Calculated properties

1. PdCuSn$_2$ in Pmma, orthorhombic: DFT (PBEsol) E$_f$ -0.30 eV/atom
2. TiWAlC in P6$_3$mc, hexagonal: r2SCAN meta-GGA E$_f$ -0.53 eV/atom